First-principles data

Pt2Mo-type VNi2 [Immm], (110) surface, 10.2 Å film; revPBE; electronic DOS in a window of about ±0.2 eV centered on the Fermi energy 0.920 states/eV per atom
AgCuAl₂ intermetallic [P4mm], (110) facet, 5.9 Å thick film; PBEsol; electronic DOS in a window of about ±0.2 eV centered on the Fermi energy 0.383 states/eV per atom
hafnium nickel germanide HfNiGe₂ [Pmn2₁]; r2SCAN; electronic DOS in a window of about ±0.2 eV centered on the Fermi energy 0.361 states/eV per atom
NiAs-type platinum monobismuthide [P6₃/mmc], (11-20) facet, 8.7 Å thick film; PBEsol; electronic DOS in a window of about ±0.2 eV centered on the Fermi energy 0.525 states/eV per atom
ZrTiN2 [Pmmn], (010) surface, 8.9 Å film; PBEsol; electronic DOS in a window of about ±0.2 eV centered on the Fermi energy 0.429 states/eV per atom
vanadium rhodium cobalt germanide V₂RhCoGe₂ [Pmn2₁], (100) facet, 5.6 Å thick film; vdW-DF-cx; electronic DOS in a window of about ±0.2 eV centered on the Fermi energy 1.015 states/eV per atom
dicobalt boride [I4/mcm], (101) facet, 7.9 Å thick film; PBE; electronic DOS in a window of about ±0.2 eV centered on the Fermi energy 1.183 states/eV per atom; spin polarization near EF -57.84 %; maximum spin magnetic moment on a single atom 1.318 Bohr magnetons
Rb₂SbCl₆ [Fm-3m], (111) facet, 5.8 Å thick film; r2SCAN; electronic DOS in a window of about ±0.2 eV centered on the Fermi energy 0.397 states/eV per atom
titanium iridium nickel silicide Ti₂IrNiSi₂ [Pmn2₁], (100) facet, 5.6 Å thick film; r2SCAN; electronic DOS in a window of about ±0.2 eV centered on the Fermi energy 0.943 states/eV per atom
ZrTi2N3 [Immm], (001) surface, 18.4 Å film; r2SCAN; electronic DOS in a window of about ±0.2 eV centered on the Fermi energy 0.415 states/eV per atom
magnesium plumbide [P-3m1], (10-10) facet, 8.8 Å thick film; r2SCAN; electronic DOS in a window of about ±0.2 eV centered on the Fermi energy 0.414 states/eV per atom
GeGaSbTe4 [R3m], sheet, 2 layers; LDA; electronic DOS in a window of about ±0.2 eV centered on the Fermi energy 0.414 states/eV per atom
MnCo intermetallic [P-6m2], (11-20) facet, 8.5 Å thick film; PBEsol (remark: doubtful); electronic DOS in a window of about ±0.2 eV centered on the Fermi energy 1.925 states/eV per atom
silver [Fm-3m], (001) facet, 12.4 Å thick film; PBE; electronic DOS in a window of about ±0.2 eV centered on the Fermi energy 0.283 states/eV per atom
NiCuAl₂ intermetallic [P4/mmm], (110) facet, 6.2 Å thick film; LDA; electronic DOS in a window of about ±0.2 eV centered on the Fermi energy 0.422 states/eV per atom
Ga₃SbS₄ [I4/mmm]; PBEsol (remark: doubtful); electronic DOS in a window of about ±0.2 eV centered on the Fermi energy 0.458 states/eV per atom
TlGaSeTe [P-3m1], two-dimensional (2D) nanosheet, 2-layer; r²SCAN+rVV10; electronic DOS in a window of about ±0.2 eV centered on the Fermi energy 0.077 states/eV per atom
Zr₃Al intermetallic, (111) thin film, ~8 Å thick, outermost Al replaced by Mg; PBE; electronic DOS in a window of about ±0.2 eV centered on the Fermi energy 1.580 states/eV per atom
δ-titanium nitride, (001) facet, 10.6 Å thick film; PBE; electronic DOS in a window of about ±0.2 eV centered on the Fermi energy 0.439 states/eV per atom
Al₂Ru intermetallic [Fm-3m]; PBE; electronic DOS in a window of about ±0.2 eV centered on the Fermi energy 0.399 states/eV per atom; Fermi velocity averaged over the Fermi surface 7.829 10⁵ m/s
Mo₂CoNi intermetallic [Pmmm]; PBEsol; electronic DOS in a window of about ±0.2 eV centered on the Fermi energy 0.842 states/eV per atom; Fermi velocity averaged over the Fermi surface 3.495 10⁵ m/s
Fe₅Ni intermetallic [Cmmm], (010) facet, 7.8 Å thick film; AM05; electronic DOS in a window of about ±0.2 eV centered on the Fermi energy 1.073 states/eV per atom; spin polarization near EF -11.94 %; maximum spin magnetic moment on a single atom 2.756 Bohr magnetons
CoRu intermetallic [P4/mmm]; LDA; electronic DOS in a window of about ±0.2 eV centered on the Fermi energy 1.471 states/eV per atom; Fermi velocity averaged over the Fermi surface 3.897 10⁵ m/s
Cs2ZrPAs [Immm], (100) surface, 5.2 Å film; PBE; electronic DOS in a window of about ±0.2 eV centered on the Fermi energy 0.924 states/eV per atom
NiFe intermetallic [P4/nmm]; PBE; electronic DOS in a window of about ±0.2 eV centered on the Fermi energy 0.888 states/eV per atom; Fermi velocity averaged over the Fermi surface 3.093 10⁵ m/s; spin polarization near EF -43.77 %; maximum spin magnetic moment on a single atom 2.528 Bohr magnetons; vs experimental value: Fe0.5Ni0.5 (alloy, Fm-3m): ordered moment = 2.6 μB (for Fe, neutron diffraction and magnetometry)
titanium monosilicide, (010) thin film, ~8 Å thick, outermost Ti replaced by Ta; r2SCAN; electronic DOS in a window of about ±0.2 eV centered on the Fermi energy 0.610 states/eV per atom
tungsten molybdenum silicide W₂MoSi₆ [Immm], (001) facet, 9.7 Å thick film; PBE; electronic DOS in a window of about ±0.2 eV centered on the Fermi energy 0.512 states/eV per atom
GdPt₃ intermetallic, (111) thin film, ~9 Å thick, outermost Gd replaced by Sc; r2SCAN; electronic DOS in a window of about ±0.2 eV centered on the Fermi energy 0.862 states/eV per atom; spin polarization near EF 3.63 %; maximum spin magnetic moment on a single atom 6.984 Bohr magnetons
InSbTe₃ [R3m]; PBE+D3(BJ) (remark: doubtful); electronic DOS in a window of about ±0.2 eV centered on the Fermi energy 0.163 states/eV per atom
ordered Ta₀.₅Nb₀.₅Tc [Fm-3m], (110) facet, 6.8 Å thick film; LDA (VWN) (remark: doubtful); electronic DOS in a window of about ±0.2 eV centered on the Fermi energy 0.896 states/eV per atom
MgAg₂La intermetallic, (110) thin film, thickness ≈ 10 Å, indices referred to the ordered cell, Y substituted for the outermost La; r2SCAN; electronic DOS in a window of about ±0.2 eV centered on the Fermi energy 0.721 states/eV per atom
MnP-type chromium phosphide [Pnma], (100) facet, 5.3 Å thick film; PBEsol (remark: doubtful); electronic DOS in a window of about ±0.2 eV centered on the Fermi energy 1.085 states/eV per atom